Computed values

HSE06 run on Rb2TeS (Pnma) finished: calculated least direct gap = 2.73 eV, calculated band gap with spin-orbit coupling = 2.64 eV, calculated least direct gap with spin-orbit coupling = 2.67 eV
r²SCAN run on PtHfSi₂ (Cmcm) finished: interband ε2 (0.5 eV) = 60, interband ε2 (0.75 eV) = 44, interband ε2 (1 eV) = 33, interband ε2 (1.25 eV) = 31, interband ε2 (1.5 eV) = 27, interband ε2 (2 eV) = 23
r2SCAN shifted to the HSE06 gap run on Cr₄GaNaS₈ (F4̄3m) finished: refractive index at long wavelengths = 2.75, electronic permittivity = 7.57, refractive index at 589 nm = 3.14, onset of direct absorption at 1 per μm = 2.28 eV, calculated onset above band gap = 0.06 eV, onset of direct absorption at 10 per μm = 2.66 eV
GW (G0W0 from r2SCAN) run on ordered Hg₀.₂₅Zn₀.₇₅S (P4̄3m) finished: calculated band gap = 2.6 eV
r²SCAN run on AuAg₂Ba₈ (C2/m) finished: volume = 52 Å³ per atom
r²SCAN run on CaScRh2 (P4/mmm) finished: absorption of a small sphere in water (400 to 700 nm) = 28 μm²/μm³, absorption of a small sphere in water (700 to 1350 nm) = 5.5 μm²/μm³
r²SCAN run on Pt₅CoSc₆ (Cmmm) finished: bulk modulus = 141 GPa
r²SCAN run on MnTi₃B₄ (Pmmm) finished: field gradient Vzz (Mn) = -3.59 ×10²¹ V/m², field gradient's asymmetry (Mn) = 0.67, quadrupole coupling size (Mn) = 28.7 MHz, highest NQR line (Mn) = 8.01 MHz
r²SCAN run on Au₅Ca₆As (Immm) finished: field gradient Vzz (As) = -0.42 ×10²¹ V/m², field gradient's asymmetry (As) = 0.45, quadrupole coupling size (As) = 3.13 MHz, highest NQR line (As) = 1.62 MHz
r²SCAN run on CaAg2Ga3 (P6/mmm) finished: mean interband ε2 from 800 to 2500 nm = 35
r2SCAN+rVV10 run on O₂SnF₅ (C2) finished: elastic constant (C46) = -0.2 GPa
r²SCAN run on Sn₄Zn₄Y₃ (Immm) finished: interband ε2 (0.5 eV) = 28, interband ε2 (0.75 eV) = 24, interband ε2 (1 eV) = 31, interband ε2 (1.25 eV) = 30, interband ε2 (1.5 eV) = 28, interband ε2 (2 eV) = 21
r²SCAN run on Ga₄Mg₃Y₂ (Cmce) finished: width of hyperbolic range = 0.00 eV, mean interband ε2 from 800 to 2500 nm = 47
r²SCAN run on Ba2Sr3Pd2 (C2/m) finished: permittivity at 633 nm (ε1) = -5.5, permittivity at 633 nm (ε2) = 10
r²SCAN run on Al₅Ag₂La (Immm) finished: volume = 20 Å³ per atom
r2SCAN+U run on CrTlCs₂F₆ (Fm3̄m) finished: electrons per atom (filled shells, Cr 3d) = 3.9, band centre from the valence band top (filled shells, Cr 3d) = -1.84 eV, electrons per atom (filled shells, F 2p) = 5.7, band centre from the valence band top (filled shells, F 2p) = -3.32 eV